DFT results

Q: What does PBEsol give for SnSiGeC (R3m) (remark: doubtful: it includes the strain energy of another functional's geometry)?
A: The mixing energy relative to SnSiGe2 and SnSiC2 in the R3m structure is 136.0 meV/atom.